Task: estimate the HISS result for a Ge dangling bond (backed by three Ge) with P in place of the Ge near the interface of Al2O3 on Ge(001) (0.5 Å into the Ge from interface 2, the lower (001) face of Ge against Al2O3) (remark: one site in one model; shallow levels aren't counted).
Answer: stable charge across the gap of Ge 0.00 e

Task: estimate the a mean-field microkinetic model on rev-vdW-DF2 (worse than guessing on published processes) result for the AB-type thermal ALD process for Ir on Ir(111) (A = [Ir(chd)(EtCp)], B = (CH3)2NNH2) (doses: 10 Pa for 2 s then 100 Pa for 10 s, with 5 s purges, chd: 1,3-cyclohexadiene) (remark: this model missed its lab check; the model has no sink for the precursor's carbon, so any that stays limits growth; no growth of Ir, with solid C favoured; that may be false, as this functional puts deposition too far uphill; not yet steady).
Answer: net Ir growth per cycle (300 °C) 0.00 atoms/nm² and net Ir growth per cycle (400 °C) 0.065 atoms/nm²

Q: What does DD-RSH-CAM give for a Mo<sub>Sn</sub> center in alpha-tin monoxide (P4/nmm)?
A: The distance from the Mo atom to its nearest neighbour, O (charge +1) is 1.94 Å, the displacement of the Mo atom from the lattice site (charge +1) is 0.36 Å, the distance from the Mo atom to its nearest neighbour, O (charge 0) is 2.09 Å and the displacement of the Mo atom from the lattice site (charge 0) is 0.51 Å.

Q: What does LAK on r2SCAN geometries give for an O atom (bonded to 1 In, 1 Ga and 1 Zn; 3.97 Å from the defect) at interstitial H (charge +1; as a hydroxyl; nearest metals Ga at 2.3 Å, Ga at 2.5 Å, Ga at 2.6 Å, In at 2.7 Å and In at 3.5 Å) in In-Ga-Zn oxide (amorphous, 2:2:1 metal atomic ratio) (remark: such values missed their lab check; a learned potential made the glass; includes a lasting rearrangement of the glass)?
A: The quadrupole coupling C_Q of ¹⁷O is 4.83 MHz.

Q: What does LAK on r2SCAN geometries give for an O atom (bonded to 1 In, 2 Ga and 1 Zn; 3.07 Å from the defect) at an O vacancy holding one H (charge +1; as H on metal; the missing O was bonded to 1 In, 2 Ga and 1 Zn; nearest metals Zn at 2.0 Å, Ga at 2.2 Å, In at 2.3 Å, Zn at 3.3 Å and Ga at 3.4 Å) in InGaZnO<sub>4</sub> with an amorphous structure (remark: such values missed their lab check; a learned potential made the glass; includes a lasting rearrangement of the glass; the sign means little, as η is near 1)?
A: The quadrupole coupling C_Q of ¹⁷O is 2.49 MHz.

Task: estimate the DFT-LDA result for GaN (wurtzite), In content 50% of cation sites (fully relaxed, single Ga<sub>24</sub>In<sub>24</sub>N<sub>48</sub> SQS, single domain) (remark: not checked against measurements).
Answer: piezoelectric constant e33 1.07 C/m², piezoelectric constant e31 -0.55 C/m², piezoelectric constant e15 -0.39 C/m² and piezoelectric constant e31,f of a clamped film -0.91 C/m²

Task: estimate the r2SCAN+rVV10 result for the reaction Cl* + H* → HCl(g) (recombinative desorption; both atoms leave one Ge atom) with both atoms from the first of two neighbouring top atoms that aren't dimerised (GeH-Cl and GeH-H) on otherwise H-covered Ge(001)-2×1 (2.56 nm² cell).
Answer: H-Cl distance at the transition state (a bond that the reaction forms) 1.57 Å, Ge-H distance at the transition state (a bond that the reaction breaks) 1.71 Å, Ge-Cl distance at the transition state (a bond that the reaction breaks) 2.68 Å and lower bound on the transition state's imaginary frequency 673 cm-1

Q: What does ωB97M-V//r2SCAN+rVV10 give for the reaction O-H* + HfCp(OMe)3 → O-Hf(C5H5)(OMe)2* + MeOH (HfCp(OMe)3 = (cyclopentadienyl)trimethoxohafnium) on hydroxylated ZrO<sub>2</sub>(-111) in the monoclinic phase, with 4.5 bridging OH/nm² (supercell area of 1.33 nm²) (remark: not checked against measurements)?
A: The reaction energy (from the separated reactants to the adsorbed products) is -3.27 eV, the reaction energy (from the separated reactants to the separated products) is -2.75 eV and the desorption energy of the gaseous product is 0.52 eV.

Task: estimate the HISS result for interstitial H near the Ge(001)/GeO<sub>2</sub> interface (2.4 Å into the amorphous GeO2 from interface 1, bonded to 1 O at charge +1, bonded to 1 O at charge -1, Fermi level at the VBM of Ge, against H2 molecules) (remark: one site in one model; its depth differs with its charge; not checked against measurements).
Answer: formation energy (charge +1) -0.29 eV

Task: estimate the PBE0-D3(BJ)//ωB97X-D3(BJ) result for H atom elimination from SiH<sub>2</sub> upon gas-phase electron capture to leave the SiH⁻ anion (remark: not checked against measurements).
Answer: thermochemical threshold energy at 0 K 1.74 eV

Q: What does HSE06 on r2SCAN geometries give for an In atom (bonded to 5 O; to 6 O without the defect; 3.68 Å from the defect) at interstitial H (charge -1; as H on metal; nearest metals Ga at 1.7 Å, In at 2.0 Å, Ga at 3.3 Å, In at 3.3 Å and In at 3.4 Å) in indium gallium oxide (amorphous, 1 In per 1 Ga) (remark: such values missed their lab check, which had only other elements; a learned potential made the glass; usually not the lowest form at this charge)?
A: The quadrupole coupling C_Q of ¹¹⁵In is 265 MHz.

Q: What does RPBE//rev-vdW-DF2 give for the O-transfer step from adsorbed CH<sub>3</sub>N(CH<sub>2</sub>)CH<sub>2</sub>O to the Cu(111) surface, CH<sub>3</sub>N(CH<sub>2</sub>)CH<sub>2</sub>O* → CH<sub>3</sub>N(CH<sub>2</sub>)CH<sub>2</sub>* + O* (remark: not checked against measurements)?
A: The reaction energy (each species adsorbed separately) is 0.61 eV.

Q: What does PBE0-D3(BJ)//ωB97X-D3(BJ) give for the gas-phase dissociative ionization e⁻ + MgHCl → MgCl + H⁺ + 2 e⁻ (remark: not checked against measurements)?
A: The thermochemical threshold energy at 0 K is 16.39 eV.

Q: What does HSE06 on r2SCAN geometries give for an O atom (bonded to 3 Zn; to 4 Zn without the defect; 3.19 Å from the defect) at an O vacancy (charge +2; the missing O was bonded to 4 Zn; nearest metals Zn at 2.4 Å, Zn at 2.5 Å, Zn at 2.5 Å, Zn at 2.7 Å and Zn at 3.6 Å) in gallium zinc oxide (amorphous, 1 Ga per 5 Zn) (remark: such values missed their lab check; a learned potential made the glass)?
A: The quadrupole coupling C_Q of ¹⁷O is 3.73 MHz.

Q: What does HSE06-D3(BJ)//r2SCAN+rVV10 give for the reaction Ru(tmm)(CO)3 → Ru(tmm)(CO)2* + CO (Ru(tmm)(CO)3 = tricarbonyl(trimethylenemethane)ruthenium) at a full inhibitor layer of butanoic acid (bound by nPrCOOH + OH* → C4H7O2* + H2O; 3.4 per nm²) on a-SiO<sub>2</sub> with an OH site density of 4.1 sites/nm² (supercell area of 1.45 nm²) (remark: not checked against measurements; one patch of a glass that a learned potential made; the separated products may be too high; the slab has a lower form)?
A: The reaction energy (from the separated reactants to the separated products) is 1.61 eV.

Q: What does DFT-LDA give for AlN in the flat-layer P6_3/mmc-type hexagonal structure (planarity imposed), 41.7% of cation sites occupied by Sc (stress-free, Al<sub>28</sub>Sc<sub>20</sub>N<sub>48</sub> SQS supercell, one configuration)?
A: The lattice constant a is 3.442 Å and the lattice constant c is 4.253 Å.

Q: What does r2SCAN+rVV10//rev-vdW-DF2 give for an adlayer of CO on Sc/Si-terminated ScSi(010) (axes c < a < b) (1.16 nm² cell) (remark: not checked against measurements; the surface itself rearranges)?
A: The mean adsorption energy per adsorbate (negative if bound) (10.3 per nm²) is -1.14 eV.

Q: What does r2SCAN meta-GGA give for Au on Ga's site in beta-Ga2O3 (C2/m) (charge +2, on the Ga site with 6 O at 1.94 to 2.07 Å, atom: O with 2 Ga at 1.89 to 2.01 Å and 1 Au at 2.00 Å, 2.0 Å from the defect)?
A: The Bader charge of O (ground state) is -1.04 e and the change in the Bader charge of O (from the perfect crystal) is 0.26 e.

Q: What does ωB97X-D3(BJ) give for gaseous Si(nBu)F2 (name: butyldifluorosilicon)?
A: The Hirshfeld charge on the Si atom is 0.41 e, the Hirshfeld charge on the butyl ligand is 0.00 e, the Hirshfeld charge on each F atom is -0.20 e, the Hirshfeld spin population on the Si atom is 0.72, the Hirshfeld spin population on the butyl ligand is 0.16 and the Hirshfeld spin population on each F atom is 0.06.

Q: What does HSE06 on r2SCAN geometries (VASP) give for In replacing Si at the coherent twin interface with (111) twin plane in Si (silicon) (Fd-3m) (charge state 0, carrier included as in heavily doped material, relative to the bulk site) (remark: not checked against measurements; the cell has little or no gap)?
A: The site energy (1.2 Å from the fault's middle, in hexagonal stacking) is -0.108 eV and the site energy (2.0 Å from the fault's middle, in cubic stacking) is -0.077 eV.

Task: estimate the RPBE//rev-vdW-DF2 result for the splitting of cyclo[CH(O)CHCH<sub>2</sub>CH<sub>2</sub>CHCH] into cyclohexa-1,3-diene and atomic oxygen on rhodium (211) (all species adsorbed) (chd: 1,3-cyclohexadiene).
Answer: activation barrier from the adsorbed reactant 0.51 eV

Task: estimate the harmonic transition-state theory on rev-vdW-DF2 result for the reaction CH2NH* → CH2* + NH* on Ni/Si-terminated NiSi(111) (remark: this method missed its lab check on barriers).
Answer: log10 of the forward rate constant in s⁻¹ (200 °C) 2.3, log10 of the forward rate constant in s⁻¹ (300 °C) 4.4, log10 of the forward rate constant in s⁻¹ (400 °C) 5.8, log10 of the backward rate constant in s⁻¹ (300 °C, per site at unit coverages) 0.9 and log10 of the reaction probability per collision from the gas (300 °C) 0.0

Task: estimate the r2SCAN+rVV10 result for the band of the bend of NH bonded to two Si (the highest in wavenumber of 4 such; one mode per cell) at the reacting site before the step N-HfCl3* + NH3 → N-HfCl2(NH2)* + HCl (earlier: HfCl4 binds at N-H and loses Cl as HCl) on β-Si<sub>3</sub>N<sub>4</sub>(0001) with surface densities of 6.0 nm⁻² for NH<sub>2</sub> and 6.0 nm⁻² for NH (simulation cell of 1.5 nm²) (remark: not checked against measurements).
Answer: infrared intensity (per cell, field normal to the surface) 7.7 km/mol

Q: What does r2SCAN+rVV10//rev-vdW-DF2 give for the reaction Al(C2H5)2(EtCp)* → Al(C2H5)2* + (EtCp)* on Al/Co-terminated CoAl(110) (remark: this method puts whole depositions too far uphill; the slab's lower magnetic state isn't used)?
A: The reaction energy (each species adsorbed separately) is 0.26 eV.

Q: What does harmonic transition-state theory on rev-vdW-DF2 give for the reaction CH3C(CH)C(CH2)(CH3)O* + O* → CH3C(C)C(CH2)(CH3)O* + OH* on Ru(0001) (remark: this method missed its lab check on barriers)?
A: The log10 of the forward rate constant in s⁻¹ (200 °C, per site at unit coverages) is -0.1, the log10 of the forward rate constant in s⁻¹ (300 °C, per site at unit coverages) is 2.3, the log10 of the forward rate constant in s⁻¹ (400 °C, per site at unit coverages) is 4.0 and the log10 of the backward rate constant in s⁻¹ (300 °C, per site at unit coverages) is 3.5.

Q: What does rev-vdW-DF2 give for Ti(HCl)NCl3 adsorbed on N/Ti-terminated TiN(100) (remark: some starts fell apart, so it may be short-lived)?
A: The shortest bond from adsorbate Ti to surface N is 2.05 Å, the shortest bond from adsorbate Ti to surface Ti is 2.78 Å, the shortest bond from adsorbate Cl to surface Ti is 2.48 Å, the shortest bond from adsorbate N to surface Ti is 1.84 Å, the longest Ti-Cl bond length within the adsorbate is 2.77 Å and the Cl-H bond length within the adsorbate is 1.31 Å.

Task: estimate the r2SCAN+rVV10//rev-vdW-DF2 result for the surface step MoO(CH<sub>3</sub>)F<sub>3</sub>* + H* → MoOF<sub>3</sub>* + CH<sub>4</sub>* on the (110) face of molybdenum (remark: the same calculation in rev-vdW-DF2 missed its lab check; only an estimate, as no saddle converged).
Answer: activation barrier from the separately adsorbed reactants 1.34 eV

Q: What does CCSD(T)//ωB97X-D3(BJ) give for gaseous MnO (name: manganese monoxide) (remark: not checked against measurements; spin-contaminated)?
A: The vertical electron affinity is 1.32 eV, the adiabatic electron affinity is 1.37 eV and the anion vertical detachment energy is 1.38 eV.

Q: What does HSE06 on r2SCAN geometries give for an additional Zn atom in carbon-doped oxide (SiCOH) with one methyl per Si atom (average of the lowest-energy sites of the cells) (remark: not checked against measurements; the glass is a bond-switching model)?
A: The transition level above valence band (+2/0) is 2.42 eV.

Task: estimate the LAK on r2SCAN geometries result for an In atom (bonded to 5 O; 2.85 Å from the defect) at an O vacancy holding one H (charge -1; as H on metal; the missing O was bonded to 3 In and 1 Ga; nearest metals Ga at 2.0 Å, In at 2.3 Å, In at 2.3 Å, In at 2.8 Å and Zn at 3.5 Å) in amorphous In-Ga-Zn oxide (In:Ga:Zn = 3:2:1) (remark: such values missed their lab check, which had only other elements; a learned potential made the glass; it may ionize in a larger cell; metals trap two of the electrons, and in HSE06 such forms are almost never as stable as charge +1; includes a lasting rearrangement of the glass).
Answer: quadrupole coupling C_Q of ¹¹⁵In 235 MHz

Task: estimate the harmonic transition-state theory on rev-vdW-DF2 result for the reaction CH3NCHCH* → CH3NCHC* + H* on Co/Si-terminated CoSi(100) (remark: this method missed its lab check on barriers; the barrier may be too low, as DFT didn't follow the whole path).
Answer: log10 of the forward rate constant in s⁻¹ (200 °C) 8.2, log10 of the forward rate constant in s⁻¹ (300 °C) 9.1, log10 of the forward rate constant in s⁻¹ (400 °C) 9.7 and log10 of the backward rate constant in s⁻¹ (300 °C, per site at unit coverages) 7.5

Task: estimate the B2GP-PLYP-D3(BJ)//ωB97X-D3(BJ) result for dissociative ionization of gas-phase WH<sub>2</sub>F<sub>4</sub> by electron impact to give WHF<sub>4</sub>⁺ + H + 2e⁻ (remark: not checked against measurements).
Answer: thermochemical threshold energy at 0 K 10.93 eV